Calculated properties

cyclo[CCHCHCHCHCH]* + * → cyclo[CCCHCHCHCH]* + H* over Ru(0001) was studied in optB88-vdW//rev-vdW-DF2 (remark: not checked against measurements), where its reaction energy with each species adsorbed separately equals 0.29 eV.
Within rev-vdW-DF2, cyclo[C(CC)CCH(O)CHCHCH]* + * → cyclo[C(CC)CCH(O)CCHCH]* + H* over Mo(111) (remark: not checked against measurements) is found to have a reaction energy with each species adsorbed separately of 0.37 eV.